* palladium silicide (Pd2Si) (space group P-62m), palladium-site niobium, the lowest of the inequivalent sites: optB86b-vdW on r2SCAN geometries (remark: not checked against measurements) dissolution energy of Nb with elemental bulk Nb and Pd as reference states 0.91 eV
* interstitial Fe in organosilicate glass (SiCOH) with a CH3/Si ratio of 2/3, charge -1, Fermi level at mid-gap, mean over cells' lowest sites: r2SCAN+rVV10 on r2SCAN geometries (remark: not checked against measurements; the glass is a bond-switching model) formation energy in the Fe-rich limit (bulk Fe reference) 5.44 eV, solution energy relative to a free iron atom 0.55 eV
* titanium trialuminide (TiAl3) (space group I4/mmm), iodine interstitial, most stable site, I takes a site of Al and pushes that atom out, I next to 4 Ti and 8 Al, host Al displaced off the lattice sites, I taken from HI with release of H2: r2SCAN (remark: not checked against measurements; the lowest interstitial has a host atom off its site, which may take a high barrier to reach; a lower, broken-up form of the interstitial isn't counted) solution energy without ZPE correction 5.22 eV, heat of solution with zero-point correction 5.24 eV
* ScAl (space group Pm-3m), S trapped at a vacancy of Al, S next to 1 Al and 4 Sc, including the vacancy's formation, S taken from H2S with release of H2, removed Al referred to the pure element: PBEsol on rescaled r2SCAN geometries (remark: not checked against measurements) solution energy without ZPE correction -0.25 eV, ZPE-corrected solution energy (ZPE from r2SCAN) -0.33 eV